formula; system; method; remark; proportion of the CBM wavefunction residing on V [%]; Ec(minority spin) − Ec(majority spin) [eV]
InGaZnO4 (R3m) with V on 11.1% of the Ga sites (1.4×10²¹ cm⁻³); crystal with Ga and Zn in separate layers, periodic array of neutral dopants, at the undoped r2SCAN lattice, site symmetry m, no spin-orbit coupling; HSE06 on r2SCAN geometries; "not checked against measurements; another form is close in energy, and other methods may prefer it"; 0.8; 0.013